First-principles data

CdTe3 (P-3m1), (11-23) surface
functional: r²SCAN+D4
remark: perhaps lowered by a distortion
surface energy: 0.02 J/m2

AlPt8 (I4/mmm), (110) surface
functional: DFT (r2SCAN)
surface energy: 1.96 J/m2

Cu2Rb2Te4Zr (C222), (001) surface
functional: r²SCAN+rVV10
surface energy: 0.43 J/m2

C5Mo3Zr2 (P6_3/mmc), (10-10) surface
functional: DFT (r2SCAN)
surface energy: 2.65 J/m2

cobalt digermanide (CoGe2) (I4/mcm), (101) surface
functional: DFT (r2SCAN)
surface energy: 0.94 J/m2

Ge6In14PdS28 (P-1), (100) surface
functional: DFT (r2SCAN)
surface energy: 0.30 J/m2

CuInMg2Se4 (Cm), (31-3) surface
functional: r²SCAN+rVV10
surface energy: 0.59 J/m2

OsZnSi (Fdd2), (110) surface
functional: DFT (r2SCAN)
surface energy: 2.01 J/m2

AgCa3O (Pm-3m), (100) surface
functional: DFT (r2SCAN)
surface energy: 0.61 J/m2

Ga4ScTi (I-4m2), (114) surface
functional: DFT (r2SCAN)
surface energy: 1.30 J/m2

CaCo4Cu3O12 (Im-3), (110) surface
functional: DFT (r2SCAN)
surface energy: 1.21 J/m2

Zr2SnC MAX phase (P63/mmc), (0001) surface
functional: DFT (r2SCAN)
surface energy: 1.88 J/m2

Cu2CdSiS4 (Pc), (10-1) surface
functional: DFT (r2SCAN)
surface energy: 0.51 J/m2

NbS2Sn (R-3m), (01-18) surface
functional: r²SCAN+rVV10
surface energy: 0.60 J/m2

InMg11S4Se8 (P1), (01-1) surface
functional: DFT (r2SCAN)
remark: may be polar
surface energy: 0.71 J/m2

ordered In0.5Ga0.25Al0.25As (R3m), (11-20) surface
functional: r²SCAN+rVV10
surface energy: 0.75 J/m2